Computed values

- Sr2Ca6Mn7TiO24 in P1: r2SCAN+U shifted to the HSE06 gap calculated onset above band gap 0.27 eV, onset of direct absorption at 10 per μm 2.48 eV, direct absorption at 589 nm 1.2 per μm, efficiency of an ideal solar cell 0.5 μm thick by direct absorption 18.3 %